r2SCAN predicts that a (211)-oriented surface of cubic V$_{3}$Ga$_{2}$N (space group #213) has a vacuum work function of 3.94 eV.
r2SCAN+rVV10 gives the (001) surface of Hg (space group Fm-3m) a vacuum work function of 4.56 eV. Experimentally, Hg (solid) has a work function of 4.49 eV (bulk, stated for liquid or solid).
r2SCAN predicts that a (110)-oriented surface of tetragonal Y$_{3}$Pd$_{2}$ (space group #127) has a vacuum work function of 2.97 eV.
r2SCAN predicts that the (11-20) surface of Hf5CuSn3 (space group P63/mcm) has a vacuum work function of 4.28 eV.